First-principles data

| Compound | Symmetry | System | Method | Remark | Specific surface energy [J/m^2] |
|---|---|---|---|---|---|
| Ni3 W1 Zn2 | P4/mmm, no. 123 | (1 0 1) slab, 10.3 Å thick film | DFT-HSE06 | doubtful: it includes the strain energy of another functional's geometry | 2.3 |
| F3 Li2 Rb1 | I4/mmm, no. 139 | (1 0 0) slab, 9.6 Å thick film | PET-MAD-S 1.6 (machine-learned potential) | - | 0.5 |
| InGa3AsSb3 | R3m | (11-20) surface, 6.5 Å film | DFT-HSE06 | doubtful: it includes the strain energy of another functional's geometry | 0.5 |
| PdSbF6 | Fm-3m | (001) surface, 8.3 Å film | DFT-PBEsol | - | 0.1 |
| Cu1 Mg1 P1 | P6_3mc, no. 186 | (10-10) slab, 10.2 Å thick film | SCAN+rVV10 | doubtful: it includes the strain energy of another functional's geometry | 1.2 |
| Cu4 Mn1 Sc5 | P4/mmm, no. 123 | (1 1 0) slab, 9.0 Å thick film | r2SCAN+rVV10 | - | 1.5 |
| In3 Mg4 | P6_3/m, no. 176 | (0001) slab, 10.6 Å thick film | HISS | doubtful: it includes the strain energy of another functional's geometry | 0.4 |
| SrCo2Sb2 | I4/mmm | (101) surface, 12.0 Å film | BEEF-vdW | doubtful: it includes the strain energy of another functional's geometry | 0.9 |
| Co1 Fe1 Mn1 Ni1 | I-4m2, no. 119 | (1 0 0) slab, 3.5 Å thick film | DFT-PBEsol | - | 2.7 |
| Br4 Cl2 Cs2 Po1 | I4/mmm, no. 139 | (1 0 1) slab, 12.5 Å thick film | HISS+SOC | doubtful: it includes the strain energy of another functional's geometry | 0.0 |
| Al5 Co1 Cu3 Ni1 | P4mm, no. 99 | (1 1 0) slab, 8.2 Å thick film | DFT-HSE06 | doubtful: it includes the strain energy of another functional's geometry | 1.4 |
| Co2 Fe3 Ni1 | P3m1, no. 156 | (11-20) slab, 3.7 Å thick film | DFT-r2SCAN | not the ground state | 2.4 |
| Au2 Bi3 | P6_3/mmc, no. 194 | (0001) slab, 6.7 Å thick film | r2SCAN+SOC | - | 0.4 |
| Co1 Hf2 Si2 | C2/m, no. 12 | (0 1 0) slab, 5.8 Å thick film | DFT-r2SCAN | - | 2.7 |
| N2 Nb1 Y1 | Pnma, no. 62 | (0 1 0) slab, 8.1 Å thick film | DFT-r2SCAN | - | 2.1 |
| Ag1 Al1 La1 Y1 | F-43m, no. 216 | (1 1 0) slab, 7.8 Å thick film | DFT-HSE06 | doubtful: it includes the strain energy of another functional's geometry | 1.0 |